Calculated properties

reaction ZnCl₂(cr) = ZnCl₂(g), layered crystal, P42/nmc, 2 formula units in the primitive cell / PBE0-D4//rev-vdW-DF2 (remark: the same calculation in rev-vdW-DF2 missed its lab check on differences between like compounds) / static sublimation energy (no vibrations): 148.2 kJ/mol / sublimation enthalpy at 298 K: 144.7 kJ/mol / D4 dispersion part of the static sublimation energy: 50.9 kJ/mol
solid Ru(C4H6)(CO)3 (C4H6 has SMILES C=CC=C), molecular crystal, space group Pnma, 4 formula units per primitive cell, hypothetical packing copied from the Fe analogue / r2SCAN+rVV10//rev-vdW-DF2 (remark: the same calculation in rev-vdW-DF2 missed its lab check on differences between like compounds) / static sublimation energy (no vibrations): 80.0 kJ/mol / sublimation enthalpy at 298 K: 74.6 kJ/mol
solid Al(C9H21Si2)3 (C9H21Si2 has SMILES C[Si](C)(C)C=C[CH-][Si](C)(C)C), molecular solid, P1̄, 2 f.u. per primitive cell / rev-vdW-DF2 (remark: this method missed its lab check on differences between like compounds; this functional's sublimation energies depend on the pseudopotentials) / static sublimation energy (no vibrations): 167.3 kJ/mol / sublimation enthalpy at 298 K (estimated as the static energy minus 2RT): 162.4 kJ/mol / energy to separate the crystal into unrelaxed molecules: 180.4 kJ/mol / energy change of a free molecule on relaxing from its shape in the crystal: -13.1 kJ/mol
the sublimation 1/2 Zn2(C10H24N3O)2(Et)2(s) → ZnC12H29N3O(g) (C10H24N3O has SMILES CN(C)CC([O-])(CN(C)C)CN(C)C), molecular crystal, space group P-1, 1 formula unit per primitive cell / r2SCAN+rVV10//rev-vdW-DF2 (remark: the same calculation in rev-vdW-DF2 missed its lab check on differences between like compounds) / static sublimation energy (no vibrations): 148.1 kJ/mol / sublimation enthalpy at 298 K: 143.9 kJ/mol
sublimation 1/2 Ga2(C5H10N)2H4(s) → GaC5H12N(g) (C5H10N has SMILES C1CC[N-]CC1), molecular solid, P21/c, 2 f.u. per primitive cell / rev-vdW-DF2 (remark: this method missed its lab check on differences between like compounds; this functional's sublimation energies depend on the pseudopotentials) / static sublimation energy (no vibrations): 141.3 kJ/mol / sublimation enthalpy at 298 K: 135.3 kJ/mol
the sublimation 1/2 Mg2(iPr-amd)4(s) → MgC16H34N4(g), molecular crystal, space group C2/c, 2 formula units per primitive cell / r2SCAN-D4//rev-vdW-DF2 (remark: the same calculation in rev-vdW-DF2 missed its lab check on differences between like compounds) / static sublimation energy (no vibrations): 129.3 kJ/mol / sublimation enthalpy at 298 K (estimated as the static energy minus 2RT): 124.3 kJ/mol
solid Mg(C8H21N2Si)2 (C8H21N2Si has SMILES CN(C)CCC[N-][Si](C)(C)C), molecular solid, P1̄, 4 f.u. per primitive cell / rev-vdW-DF2 (remark: this method missed its lab check on differences between like compounds; this functional's sublimation energies depend on the pseudopotentials) / static sublimation energy (no vibrations): 126.9 kJ/mol / sublimation enthalpy at 298 K (estimated as the static energy minus 2RT): 121.9 kJ/mol / energy to separate the crystal into unrelaxed molecules: 133.9 kJ/mol / energy change of a free molecule on relaxing from its shape in the crystal: -7.0 kJ/mol
sublimation reaction 1/4 W₄Cl₁₆S₄(s) = WCl₄S(g), molecular solid, P21/c, 2 f.u. per primitive cell / PBE0-D4//rev-vdW-DF2 (remark: the same calculation in rev-vdW-DF2 missed its lab check on differences between like compounds) / static sublimation energy (no vibrations): 90.1 kJ/mol / sublimation enthalpy at 298 K: 85.2 kJ/mol
solid Al(C9H15N2)(Me)2 (C9H15N2 has SMILES CC(C)(C)NCc1ccc[n-]1), molecular solid, P21/c, 4 f.u. per primitive cell / PBE0-D4//rev-vdW-DF2 (remark: the same calculation in rev-vdW-DF2 missed its lab check on differences between like compounds) / static sublimation energy (no vibrations): 110.2 kJ/mol / sublimation enthalpy at 298 K (estimated as the static energy minus 2RT): 105.2 kJ/mol / D4 dispersion part of the static sublimation energy: 93.3 kJ/mol
the sublimation 1/2 Sn2(OiPr)2Cl2(s) → SnC3ClH7O(g), molecular crystal, space group P21/c, 2 formula units per primitive cell / PBE0-D4//rev-vdW-DF2 (remark: the same calculation in rev-vdW-DF2 missed its lab check on differences between like compounds; the molecule's bonding changes as it leaves the crystal) / static sublimation energy (no vibrations): 156.3 kJ/mol / sublimation enthalpy at 298 K: 151.3 kJ/mol
sublimation Ag2(thd)2(PEt3)2(s) → Ag2(thd)2(PEt3)2(g), molecular solid, P1̄, 2 f.u. per primitive cell / PBE0-D4//rev-vdW-DF2 (remark: the same calculation in rev-vdW-DF2 missed its lab check on differences between like compounds) / static sublimation energy (no vibrations): 168.6 kJ/mol / sublimation enthalpy at 298 K (estimated as the static energy minus 2RT): 163.6 kJ/mol / D4 dispersion part of the static sublimation energy: 200.6 kJ/mol
solid Hf(hmds)(C5H5)Cl2, molecular crystal, sp. gr. P1̄, Z(primitive) = 2, assumed isotypic with the Ti analogue / rev-vdW-DF2 (remark: this method missed its lab check on differences between like compounds; this functional's sublimation energies depend on the pseudopotentials) / static sublimation energy (no vibrations): 121.7 kJ/mol / sublimation enthalpy at 298 K (estimated as the static energy minus 2RT): 116.7 kJ/mol / energy to separate the crystal into unrelaxed molecules: 126.1 kJ/mol / energy change of a free molecule on relaxing from its shape in the crystal: -4.5 kJ/mol